Simulation summary

(11-20)-plane 180° domain wall of wz-Al0.333Ga0.667N, the armchair inversion boundary, one random arrangement of 240 sites
functional: PBEsol on r²SCAN+rVV10 geometries
remark: not checked against measurements
domain wall energy density: 346 mJ/m²
mean barrier for uniform one-step translation of the domain wall without kinks or nuclei: 319 mJ/m²

(11-20)-plane 180° domain wall of wz-InN, the armchair inversion boundary, at -4% biaxial strain across the polar axis
functional: r²SCAN+rVV10
remark: not checked against measurements; one structure has almost no gap
domain wall energy density: 330.9 mJ/m²
barrier to domain-wall propagation by one step, whole wall moving together: 323.6 mJ/m²